{"formula": "Ag6N2O6SeS", "sg": "No. 146", "xc": "DFT-PBEsol", "lowest optical phonon frequency at Γ (imaginary shown as negative) [1/cm]": 46.63}